Simulation summary

With ωB97M-V/SMD//B3LYP-D4 with no outer waters, we obtain for the aqueous conversion of [Bi(C2H4NO2)(OH)(H2O)3]⁺ (pentagonal pyramidal, singlet, ligand bound by 1 amine N and 1 carboxyl O) to [Bi(C2H4NO2)(OH)(H2O)]⁺ (seesaw, singlet, ligand bound by 1 amine N and 1 carboxyl O) (balanced by liquid water; ligand, in any protonation state: glycinate) (remark: not checked against measurements) a standard Gibbs energy change at 25 °C of -0.6 kJ mol⁻¹.
With ωB97M-V/SMD//B3LYP-D4 with no outer waters, we obtain for the aqueous conversion of [Sn(C6H4O7)(H2O)]²⁻ (distorted seesaw, singlet, ligand bound by 1 alcohol O and 2 carboxyl O) to [Sn(C6H4O7)]²⁻ (trigonal pyramidal, singlet, ligand bound by 1 alcohol O and 2 carboxyl O) (balanced by liquid water; ligand, in any protonation state: citrate) (remark: not checked against measurements) a standard Gibbs energy change at 25 °C of 13.6 kJ mol⁻¹.
With LC-ωPBE-D3(BJ)/SMD//B3LYP-D4 with no outer waters, we obtain for the aqueous conversion of [Cu(C3H4N2)2(OH)(H2O)2]⁺ (square pyramidal, doublet, ligand bound by 2 ring N, protonated at ring N ×2) to [Cu(C3H3N2)(C3H4N2)(H2O)3]⁺ (square pyramidal, doublet, ligand bound by 2 ring N, protonated at ring N) (balanced by liquid water; ligand, in any protonation state: pyrazole) (remark: not checked against measurements) a standard Gibbs energy change at 25 °C of 10.5 kJ mol⁻¹.
With r2SCAN-D4/SMD//B3LYP-D4 with no outer waters, we obtain for the aqueous conversion of [Ce(C2O4)2(OH)(H2O)2]²⁻ (distorted capped trigonal prismatic, doublet, ligand bound by 4 carboxyl O) to [Ce(C2O4)2(OH)(H2O)]²⁻ (trigonal prismatic, doublet, ligand bound by 4 carboxyl O) (balanced by liquid water; ligand, in any protonation state: oxalate) (remark: not checked against measurements; Ce's f orbital was held fixed, which can move it by several kJ/mol) a standard Gibbs energy change at 25 °C of -7.1 kJ mol⁻¹.
Calculations on the aqueous conversion of [Co(C2O4)2(H2O)2]⁻ (octahedral, singlet, ligand bound by 4 carboxyl O) to [Co(C2O4)2(H2O)2]⁻ (octahedral, quintet, ligand bound by 4 carboxyl O) (ligand, in any protonation state: oxalate) with LC-ωPBE-D3(BJ)/SMD//B3LYP-D4 with no outer waters (remark: not checked against measurements) yield a standard Gibbs energy change at 25 °C of 62.1 kJ mol⁻¹.
With r2SCAN-D4/SMD//B3LYP-D4 with no outer waters, we obtain for the aqueous conversion of [Ba(OH)(H2O)7]⁺ (dodecahedral, singlet) to [Ba(OH)(H2O)6]⁺ (pentagonal bipyramidal, singlet) (water gained or lost referenced to the liquid) (remark: not checked against measurements) a standard Gibbs energy change at 25 °C of 14.0 kJ mol⁻¹.
With ωB97M-V/SMD//B3LYP-D4 with no outer waters, we obtain for the aqueous conversion of [Zr(C6H4NO2)(OH)(H2O)5]²⁺ (dodecahedral, singlet, ligand bound by 1 carboxyl O and 1 ring N) to [Zr(C6H4NO2)(OH)(H2O)4]²⁺ (pentagonal bipyramidal, singlet, ligand bound by 1 carboxyl O and 1 ring N) (balanced by liquid water; ligand, in any protonation state: picolinate) (remark: not checked against measurements) a standard Gibbs energy change at 25 °C of -9.2 kJ mol⁻¹.
Calculations on the aqueous conversion of [WCl(OH)4(H2O)]⁻ (octahedral, triplet) to [WOCl(OH)2(H2O)]⁻ (trigonal bipyramidal, singlet) (water gained or lost referenced to the liquid) with r2SCAN-D4/SMD//B3LYP-D4 with no outer waters (remark: not checked against measurements) yield a standard Gibbs energy change at 25 °C of 59.2 kJ mol⁻¹.
Calculations on the aqueous conversion of [Ni(HO2)(H2O)5]²⁺ (octahedral, quartet, ligand bound by 1 O, protonated at O) to [Ni(HO2)(H2O)5]²⁺ (octahedral, doublet, ligand bound by 1 O, protonated at O) (ligand, in any protonation state: peroxide) with PBE0-D3(BJ)/SMD//B3LYP-D4 with no outer waters (remark: not checked against measurements; a ligand is largely a radical, so the oxidation state is only formal) yield a standard Gibbs energy change at 25 °C of 8.2 kJ mol⁻¹.
With r2SCAN-D4/SMD//B3LYP-D4 with no outer waters, we obtain for the aqueous conversion of [Cu(C6H12NO4)(H2O)2]⁺ (distorted octahedral, doublet, ligand bound by 2 alcohol OH, 1 amine N and 1 carboxyl O, protonated at coordinated alcohol O ×2) to [Cu(C6H12NO4)(H2O)]⁺ (square pyramidal, doublet, ligand bound by 2 alcohol OH, 1 amine N and 1 carboxyl O, protonated at coordinated alcohol O ×2) (balanced by liquid water; ligand, in any protonation state: bicinate) (remark: not checked against measurements) a standard Gibbs energy change at 25 °C of 0.6 kJ mol⁻¹.
Calculations on the aqueous conversion of [La(C2H3O2)2(H2O)5]⁺ (distorted capped square antiprismatic, singlet, ligand bound by 4 carboxyl O) to [La(C2H3O2)2(H2O)6]⁺ (capped square antiprismatic, singlet, ligand bound by 3 carboxyl O) (balanced by liquid water; ligand, in any protonation state: acetate) with LC-ωPBE-D3(BJ)/SMD//B3LYP-D4 with no outer waters (remark: not checked against measurements) yield a standard Gibbs energy change at 25 °C of 10.8 kJ mol⁻¹.
Calculations on the aqueous conversion of [In(C3H4N2)2(OH)(H2O)3]²⁺ (octahedral, singlet, ligand bound by 2 ring N, protonated at ring N ×2) to [In(C3H4N2)2(OH)(H2O)4]²⁺ (pentagonal bipyramidal, singlet, ligand bound by 2 ring N, protonated at ring N ×2) (balanced by liquid water; ligand, in any protonation state: pyrazole) with LC-ωPBE-D3(BJ)/SMD//B3LYP-D4 with no outer waters (remark: not checked against measurements) yield a standard Gibbs energy change at 25 °C of 25.9 kJ mol⁻¹.
Calculations on the aqueous conversion of [Sn(NO3)(OH)(H2O)] (roughly pyramidal, with the ion at the apex, singlet, ligand bound by 2 O) to [Sn(NO3)(OH)(H2O)2] (seesaw, singlet, ligand bound by 1 O) (balanced by liquid water; ligand, in any protonation state: nitrate) with r2SCAN-D4/SMD//B3LYP-D4 with no outer waters (remark: not checked against measurements) yield a standard Gibbs energy change at 25 °C of 4.9 kJ mol⁻¹.
Calculations on the aqueous conversion of [Bi(H3SiO4)(OH)(H2O)5]⁺ (pentagonal bipyramidal, singlet, ligand bound by 1 O, protonated at O ×3) to [Bi(H3SiO4)(OH)(H2O)6]⁺ (square antiprismatic, singlet, ligand bound by 1 O, protonated at O ×3) (balanced by liquid water; ligand, in any protonation state: silicate) with ωB97M-V/SMD//B3LYP-D4 with 12 explicit outer waters and a learned potential's vibrations (remark: not checked against measurements; unsure by about 10 kJ/mol) yield a standard Gibbs energy change at 25 °C of 12.0 kJ mol⁻¹.
Calculations on the aqueous conversion of [WO2(C2H3O2)2(OH)(H2O)]⁻ (distorted octahedral, singlet, ligand bound by 2 carboxyl O) to [WO2(C2H3O2)2(OH)]⁻ (octahedral, singlet, ligand bound by 3 carboxyl O) (balanced by liquid water; ligand, in any protonation state: acetate) with LC-ωPBE-D3(BJ)/SMD//B3LYP-D4 with no outer waters (remark: not checked against measurements) yield a standard Gibbs energy change at 25 °C of -15.3 kJ mol⁻¹.
With r2SCAN-D4/SMD//B3LYP-D4 with no outer waters, we obtain for the aqueous conversion of [Sn(C2H6O7P2)(OH)(H2O)]⁻ (distorted seesaw, singlet, ligand bound by 2 phosphoryl O, protonated at alcohol O and phosphoryl O ×2) to [Sn(C2H6O7P2)(OH)]⁻ (trigonal pyramidal, singlet, ligand bound by 2 phosphoryl O, protonated at alcohol O and phosphoryl O ×2) (balanced by liquid water; ligand, in any protonation state: 1-hydroxyethane-1,1-diphosphonate) (remark: not checked against measurements) a standard Gibbs energy change at 25 °C of -2.9 kJ mol⁻¹.
Calculations on the aqueous conversion of [Ce(C10H13N2O8)(H2O)2] (distorted dodecahedral, doublet, ligand bound by 2 amine N and 4 carboxyl O, protonated at carboxyl O) to [Ce(C10H13N2O8)] (octahedral, doublet, ligand bound by 2 amine N and 4 carboxyl O, protonated at carboxyl O) (balanced by liquid water; ligand, in any protonation state: ethylenediaminetetraacetate) with LC-ωPBE-D3(BJ)/SMD//B3LYP-D4 with no outer waters (remark: not checked against measurements) yield a standard Gibbs energy change at 25 °C of 8.4 kJ mol⁻¹.
Calculations on the aqueous conversion of [As(H2PO4)2(OH)] (trigonal pyramidal, singlet, ligand bound by 2 phosphoryl O, protonated at phosphoryl O ×4) to [As(H2PO4)2(OH)(H2O)] (seesaw, singlet, ligand bound by 2 phosphoryl O, protonated at phosphoryl O ×4) (balanced by liquid water; ligand, in any protonation state: phosphate) with LC-ωPBE-D3(BJ)/SMD//B3LYP-D4 with no outer waters (remark: not checked against measurements) yield a standard Gibbs energy change at 25 °C of 23.5 kJ mol⁻¹.
Calculations on the aqueous conversion of [Fe(H3SiO4)2(H2O)4] (octahedral, quintet, ligand bound by 2 O, protonated at O ×6) to [Fe(H3SiO4)2(H2O)3] (trigonal bipyramidal, quintet, ligand bound by 2 O, protonated at O ×6) (balanced by liquid water; ligand, in any protonation state: silicate) with r2SCAN-D4/SMD//B3LYP-D4 with no outer waters (remark: not checked against measurements) yield a standard Gibbs energy change at 25 °C of -5.2 kJ mol⁻¹.
Calculations on the aqueous conversion of [Pb(C2HO4)(H2O)2]⁺ (distorted seesaw, singlet, ligand bound by 2 carboxyl O, protonated at carboxyl O) to [Pb(C2HO4)(H2O)3]⁺ (square pyramidal, singlet, ligand bound by 2 carboxyl O, protonated at carboxyl O) (balanced by liquid water; ligand, in any protonation state: oxalate) with PBE0-D3(BJ)/SMD//B3LYP-D4 with no outer waters (remark: not checked against measurements) yield a standard Gibbs energy change at 25 °C of 14.0 kJ mol⁻¹.
With ωB97M-V/SMD//B3LYP-D4 with no outer waters, we obtain for the aqueous conversion of [Ti(C2H3O2)(H2O)5]²⁺ (pentagonal bipyramidal, doublet, ligand bound by 2 carboxyl O) to [Ti(C2H3O2)(H2O)5]²⁺ (octahedral, doublet, ligand bound by 1 carboxyl O) (ligand, in any protonation state: acetate) (remark: not checked against measurements) a standard Gibbs energy change at 25 °C of 0.8 kJ mol⁻¹.
Calculations on the aqueous conversion of [Ni(NH3)4(H2O)2]³⁺ (octahedral, doublet) to [Ni(NH3)4(H2O)2]³⁺ (octahedral, quartet) with LC-ωPBE-D3(BJ)/SMD//B3LYP-D4 with no outer waters (remark: not checked against measurements) yield a standard Gibbs energy change at 25 °C of 131.2 kJ mol⁻¹.
With PBE0-D3(BJ)/SMD//B3LYP-D4 with no outer waters, we obtain for the aqueous conversion of [Sn(C2H3O2)2(OH)2(H2O)2] (octahedral, singlet, ligand bound by 2 carboxyl O) to [Sn(C2H3O2)2(OH)2(H2O)] (octahedral, singlet, ligand bound by 3 carboxyl O) (balanced by liquid water; ligand, in any protonation state: acetate) (remark: not checked against measurements) a standard Gibbs energy change at 25 °C of -2.5 kJ mol⁻¹.
With ωB97M-V/SMD//B3LYP-D4 with 12 explicit outer waters and a learned potential's vibrations, we obtain for the aqueous conversion of [Zr(C4H3O6)(OH)2(H2O)2]⁻ (capped trigonal prismatic, singlet, ligand bound by 1 alcohol O, 1 alcohol OH and 1 carboxyl O, protonated at coordinated alcohol O) to [Zr(C4H4O6)(OH)3]⁻ (octahedral, singlet, ligand bound by 1 alcohol OH and 2 carboxyl O, protonated at alcohol O and coordinated alcohol O) (balanced by liquid water; ligand, in any protonation state: L-tartrate) (remark: not checked against measurements; unsure by about 10 kJ/mol) a standard Gibbs energy change at 25 °C of 24.0 kJ mol⁻¹.
Calculations on the aqueous conversion of [Fe(C2H3O2)(OH)(H2O)4] (octahedral, quintet, ligand bound by 1 carboxyl O) to [Fe(C2H3O2)(OH)(H2O)2] (trigonal bipyramidal, quintet, ligand bound by 2 carboxyl O) (balanced by liquid water; ligand, in any protonation state: acetate) with ωB97M-V/SMD//B3LYP-D4 with no outer waters (remark: not checked against measurements) yield a standard Gibbs energy change at 25 °C of -7.0 kJ mol⁻¹.
Calculations on the aqueous conversion of [Co(CH2N5)(OH)(H2O)4]⁺ (octahedral, singlet, ligand bound by 1 ring N) to [Co(CH3N5)(OH)2(H2O)3]⁺ (octahedral, singlet, ligand bound by 1 ring N, protonated at ring N) (balanced by liquid water; ligand, in any protonation state: 5-aminotetrazolate) with r2SCAN-D4/SMD//B3LYP-D4 with no outer waters (remark: not checked against measurements; a structure keeps a stray imaginary mode) yield a standard Gibbs energy change at 25 °C of -0.5 kJ mol⁻¹.
With PBE0-D3(BJ)/SMD//B3LYP-D4 with no outer waters, we obtain for the aqueous conversion of [Cu(NH2OH)3]⁺ (trigonal planar, singlet, ligand bound by 3 amine N, protonated at O on N ×3) to [Cu(NH2OH)3]⁺ (T-shaped, singlet, ligand bound by 1 O on N and 2 amine N, protonated at O on N ×2 and amine N) (ligand, in any protonation state: hydroxylamine) (remark: not checked against measurements) a standard Gibbs energy change at 25 °C of 0.2 kJ mol⁻¹.
With ωB97M-V/SMD//B3LYP-D4 with 12 explicit outer waters and a learned potential's vibrations, we obtain for the aqueous conversion of [Sn(HSO4)(SO4)(OH)(H2O)3] (octahedral, singlet, ligand bound by 2 sulfuryl O, protonated at sulfuryl O) to [Sn(SO4)2(H2O)4] (octahedral, singlet, ligand bound by 2 sulfuryl O) (balanced by liquid water; ligand, in any protonation state: sulfate) (remark: not checked against measurements; unsure by about 10 kJ/mol) a standard Gibbs energy change at 25 °C of 30.0 kJ mol⁻¹.
Calculations on the aqueous conversion of [Ru(C2O4)(OH)(H2O)3]⁻ (octahedral, singlet, ligand bound by 2 carboxyl O) to [Ru(C2O4)(OH)(H2O)4]⁻ (octahedral, singlet, ligand bound by 1 carboxyl O) (balanced by liquid water; ligand, in any protonation state: oxalate) with LC-ωPBE-D3(BJ)/SMD//B3LYP-D4 with no outer waters (remark: not checked against measurements) yield a standard Gibbs energy change at 25 °C of 33.0 kJ mol⁻¹.
Calculations on the aqueous conversion of [LaBr(H2O)7]²⁺ (square antiprismatic, singlet) to [LaBr(H2O)6]²⁺ (capped octahedral, singlet) (water gained or lost referenced to the liquid) with LC-ωPBE-D3(BJ)/SMD//B3LYP-D4 with no outer waters (remark: not checked against measurements) yield a standard Gibbs energy change at 25 °C of 1.6 kJ mol⁻¹.
Calculations on the aqueous conversion of [WCl2(OH)3(H2O)]⁻ (octahedral, triplet) to [WOCl2(OH)(H2O)]⁻ (trigonal bipyramidal, singlet) (water gained or lost referenced to the liquid) with ωB97M-V/SMD//B3LYP-D4 with no outer waters (remark: not checked against measurements) yield a standard Gibbs energy change at 25 °C of 45.6 kJ mol⁻¹.
With ωB97M-V/SMD//B3LYP-D4 with 12 explicit outer waters and a learned potential's vibrations, we obtain for the aqueous conversion of [In(C5H8NO2)(H2O)4]²⁺ (octahedral, singlet, ligand bound by 1 amine N and 1 carboxyl O) to [In(C5H9NO2)(OH)(H2O)5]²⁺ (pentagonal bipyramidal, singlet, ligand bound by 1 carboxyl O, protonated at amine N) (balanced by liquid water; ligand, in any protonation state: L-prolinate) (remark: not checked against measurements; unsure by about 10 kJ/mol) a standard Gibbs energy change at 25 °C of 24.0 kJ mol⁻¹.